First-principles data

According to PBEsol at r2SCAN's lattice, the oxygen–platinum complex (O_{i}–Pt_{Si}) in c-silicon (charge +1, Cs symmetry, local vibrational mode: the highest of 2, an asymmetric Si-O-Si stretch) has a harmonic wavenumber for a supercell of 64 lattice sites with single-k-point sampling of 1087 cm^-1.